{"formula": "a free-standing (101) film of 6 cation layers cut from anatase (I41/amd) TiO2", "case": "2×1 cell, bare", "xc": "LDA on r²SCAN+rVV10 geometries", "remark": "not checked against measurements; these methods wrongly put other TiO2 phases below rutile", "relative energy with respect to the bulk rutile phase (P42/mnm) [meV per cation]": 124.7, "total energy of the uncleaved crystal relative to that of bulk rutile (space group P42/mnm) [meV per cation]": -35.8}